First-principles data

crystal	system	theory	remark	⁶⁹Ga isotropic hyperfine coupling [MHz]	anisotropic part (A∥ − a_iso)/2 of the ⁶⁹Ga hyperfine interaction [MHz]
gallium(III) nitride	gold dopant on a gallium site, charge -1, spin 1/2, about C3v symmetry, nucleus: Ga with 4 N at 1.95 to 1.96 Å, 5.19 Å from the atom with the most spin	hybrid DFT (HSE06)	the isotropic part lacks core polarization	-5.42	0.27
monoclinic gallia	aluminum dopant on a gallium site next to a calcium dopant on a gallium site, charge 0, spin 1/2, on the Ga site with 6 O at a mean 2.00 Å and the Ga site with 6 O at a mean 2.00 Å, about C1 symmetry, nucleus: Ga with 4 O at 1.79 to 1.88 Å, 3.37 Å from the atom with the most spin	hybrid DFT (HSE06)	the isotropic part lacks core polarization	-6.94	0.48